First-principles data

HSE06 gives arsenic replacing germanium in a sheet of GeSbTe$_3$ (with 14.3% arsenic) a density of states N(E) averaged over approximately E$_F$ ± 0.4 eV of 0.420 states/eV per atom.
PBEsol predicts that intermetallic Sc$_2$RhPd (Immm) has a density of states N(E) averaged over approximately E$_F$ ± 0.4 eV of 0.611 states/eV per atom, a G$_H$ of 35.32 GPa, an aggregate Young's modulus Y (VRH) of 97.63 GPa, a Poisson's ratio (Hill) of 0.382, a longitudinal wave velocity of the polycrystalline aggregate of 5.001 km s⁻¹ and an aggregate shear-wave velocity V$_S$ of 2.185 km s⁻¹.
PBEsol predicts that a neutral vacancy on the indium sublattice in intermetallic Ba$_2$Pd$_3$In (R-3m) (periodic cell with 24 atoms) has a density of states N(E) averaged over approximately E$_F$ ± 0.4 eV of 0.468 states/eV per atom.
SG4 predicts that boron replacing nitrogen (next to 3 Hf and 3 Zr) in HfZrNbN$_2$ (hafnium zirconium niobium nitride) (R3m) (with 7.14% boron) has a density of states N(E) averaged over approximately E$_F$ ± 0.4 eV of 0.371 states/eV per atom.
r2SCAN predicts that Ca$_2$Ir$_4$CuGe$_3$ (calcium iridium copper germanide) (C222) has a density of states N(E) averaged over approximately E$_F$ ± 0.4 eV of 0.362 states/eV per atom.
r2SCAN+rVV10 predicts that a neutral vacancy on the sulfur sublattice (next to 3 Pb) in PbSnS$_2$ (lead tin sulfide) (P3m1) (periodic cell with 36 atoms) has a density of states N(E) averaged over approximately E$_F$ ± 0.4 eV of 0.106 states/eV per atom.
optPBE-vdW gives mercury replacing zinc in Ca$_3$Ni$_2$Zn$_2$Sb$_4$ (calcium nickel zinc antimonide) (P-3m1) (sublattice concentration 1/6) a density of states N(E) averaged over approximately E$_F$ ± 0.4 eV of 0.551 states/eV per atom.
LDA gives a neutral Ga vacancy (9-fold site) in La2ZnGa2 (C2/m) (30-atom cell) a density of states N(E) averaged over approximately E$_F$ ± 0.4 eV of 0.776 states/eV per atom.